DFT results

1. MgAgCu [P4/nmm], Fe replacing Cu, 1 in every 8 substituted: DFT-PBEsol average distance from the dopant site to its 9 nearest neighbors 2.607 Å, lattice volume change on a per-atom basis 0.060 %
2. PbCd7S8 [Amm2]: DFT-HSE06 computed maximum gap around the Fermi energy 1.418 eV, computed HOMO-LUMO gap 1.418 eV
3. Pt3Cu4(11-20) surface [R3m], slab thickness = 5.3 Å: DFT-HSE06 computed energy gap 0.00 eV
4. MgZn4S3Te2 [R3m]: DFT-PBEsol minimum optical phonon frequency ω_min at the Γ point (imaginary modes negative) 23.39 cm-1
5. Ru3Ir2Co5 [P3m1]: DFT-PBEsol density of states within about 0.4 eV of the Fermi energy 1.044 states/eV per atom, spin polarization ratio near the Fermi energy -13.60 %, maximum local spin moment 1.790 μB
6. MgIrAgIn [F-43m], Cu substituting for Ag, 1 in 8: MS0 (remark: doubtful: it includes the strain energy of another functional's geometry) substitution energy 0.12 eV
7. Sr6TiO8 [Fm-3m], K replacing Sr, 1 in every 12 substituted: vdW-DF-cx computed maximum gap around the Fermi energy 3.286 eV, computed HOMO-LUMO gap 0.000 eV
8. Y4InSe3 [I4/mmm]: DFT-r2SCAN E_form -1.70 eV/atom
9. Ca2LaCu4Ga2 [C2/m], neutral vacant Ca site, relative to the pure elements, supercell of 27 atoms: DFT-HSE06 (remark: doubtful: it includes the strain energy of another functional's geometry) defect formation energy 2.00 eV
10. Rb5Cl4I [I4/mmm], (110) surface, 10.1 Å film: DFT-PBEsol electron affinity 1.42 eV
11. ordered Ge0.5Si0.5O2 [Pc]: DFT-PBEsol computed maximum gap around the Fermi energy 4.331 eV, computed HOMO-LUMO gap 4.331 eV
12. V4AlB5 [Amm2]: DFT-PBEsol (remark: doubtful: the cell and its end members may not have kept one structure) excess enthalpy over a mechanical mixture of Cmcm V2B3 and Cmcm V2Al3 88.03 meV/atom
13. Mn5Co2 [C2/c]: MACE-MPA-0 (machine-learned potential) shear modulus (VRH average) 88.55 GPa, E_VRH 230.1 GPa, Voigt-Reuss-Hill Poisson ratio ν_VRH 0.299, polycrystalline longitudinal sound velocity 5.939 km s⁻¹, polycrystalline shear wave velocity 3.179 km s⁻¹, Debye temperature from elastic constants 480.8 K
14. Ta2NbN3 [P6_3/mmc], Pb replacing Ta, 1 in every 16 substituted: DFT-HSE06 substitution energy 6.93 eV
15. La5Ga2 [Ibam], (010) surface, 15.0 Å film: HSE12s computed energy gap 0.00 eV
16. W2Mo2NbCrC6 [Cm]: DFT-HSE06 E_form -0.04 eV/atom